* KMgFe4As4 (space group P4/mmm, #123), double counting: fixed, kelvin: 300: PBEsol+DMFT at 300 K with a fixed double counting, paramagnetic computed paramagnetic-phase band gap from dynamical mean-field theory 0.0 eV, DFT+DMFT mass enhancement factor 2.6, electronic specific heat coefficient γ per formula unit from dynamical mean-field theory 60.8 mJ/(mol K²), largest screened local moment along one axis from paramagnetic DMFT 0.7 μB, max. local √⟨m_z²⟩ (DMFT) 2.01 μB